Calculated properties

Task: estimate the r2SCAN+rVV10 result for a (110)-oriented monoclinic MnSn3O8 surface in P2/c.
Answer: γ_surf 1.79 J/m^2

Q: What does r2SCAN+rVV10 give for a (110)-oriented orthorhombic Cs2MgSe2 surface in Ibam?
A: The γ_surf is 0.27 J/m^2.

Q: What does DFT (r2SCAN) give for a (110)-oriented tetragonal CuBe2GaTe4 surface in I-4 (remark: may be polar)?
A: The γ_surf is 0.46 J/m^2.

Q: What does DFT (r2SCAN) give for the (10-10) surface of Ni4As3P2 in P-6m2 (no spin)?
A: The γ_surf is 0.89 J/m^2.